Computed values

Within PBEsol, orthorhombic Mg₃Y₆Cu₂Ni (space group Cmmm, no. 65) is found to have a density of states within about 0.4 eV of the Fermi energy of 0.848 states/eV per atom, a maximum phonon frequency at Γ (simulation cell) of 221.7 1/cm and an excess enthalpy over a mechanical mixture of P4/mmm MgY₂Cu and P4/mmm MgY₂Ni of -4.603 meV atom⁻¹. orthorhombic Ti₆Nb₂VZn₃ (space group Cmmm, no. 65) (-1.2% biaxial strain parallel to (001)) was studied in PET-OMat-S (machine-learned potential) (remark: without LO-TO splitting), where its highest Γ-point phonon frequency equals 254 1/cm. Within PBEsol, tetragonal Rb₂Li₂SeTe (space group P4mm, no. 99) is found to have a C13 of 14.58 GPa, a C33 of 32.87 GPa, a C44 of 10.05 GPa, an isotropic Poisson ratio (VRH) of 0.254, a longitudinal sound velocity v_l (polycrystalline) of 3.193 km/s and an aggregate shear-wave velocity V_S of 1.834 km/s. Within LDA, orthorhombic ZrHfN₂ (space group Pmmn, no. 59) is found to have a ΔH_f of -2.18 eV per atom. Within HSE06+D3(BJ), C2HgN2 (space group I-42d) (at 1 GPa) is found to have a calculated lowest direct band-gap energy E_dir of 6.303 eV. monoclinic Ca₃MgPBiI₂ (space group Pm, no. 6) was studied in r²SCAN, where its average distance from the Bi site to its 6 nearest neighbors equals 3.065 Å. Within PBEsol+DMFT, hexagonal RhIn (space group P6₃/mmc, no. 194) (lattice fixed to that of PdIn) is found to have a maximum PM-phase persistent d-shell moment of 0.111 μB, an instantaneous d-shell moment (maximum over sites) of 1.151 μB and a quasiparticle mass renormalisation of 1.218. Within WC, trigonal LiAlTe₂ (space group P3m1, no. 156) is found to have a V/N of 26.6 Å³ per atom. Within PBEsol, rhombohedral Zr₂CAs (space group R3m, no. 160) (lattice fixed to that of Ti₂CAs) is found to have a 300 K lattice-scattering resistivity in the basal plane of 22.77 micro-ohm cm, a c-axis resistivity due to electron-phonon scattering at 300 K of 14.24 micro-ohm cm, an electron-phonon coupling strength λ of 0.483 and an average distance an electron travels between collisions at 300 K of 5.571 nm. CaMgSe2 (space group P4/mmm) was studied in PBEsol, where its bulk modulus B_0 equals 57 GPa. Within rev-vdW-DF2, beta-GaS (space group P6₃/mmc, no. 194) (initially P63/mmc) is found to have a relative total energy (R-3m phase taken as zero) of -4.83 meV atom⁻¹. kesterite Ag2ZnGeS4 (space group I-4) was studied in HSE06 (remark: without LO-TO splitting), where its highest Γ-point phonon frequency equals 381 1/cm. Within r²SCAN+SOC, orthorhombic Y₂CuAgSn (space group Amm2, no. 38) (4 GPa) is found to have a density of states within about 0.2 eV of the Fermi energy of 0.664 states/eV per atom. trigonal CsKZrF₆ (space group P312, no. 149) (biaxially strained by -4.5% in the (10-10) plane, cell otherwise fixed) was studied in HSEsol, where its calculated VBM–CBM gap equals 9.06 eV. cubic Ca₂YAuO₆ (space group Fm-3m, no. 225) was studied in MACE-MPA-0 (machine-learned potential), where its V/N equals 14.1 Å³ per atom. Within LDA, tetragonal MgCu₂GeSe₄ (space group I-42m, no. 121) is found to have a calculated VBM–CBM gap of 0.15 eV.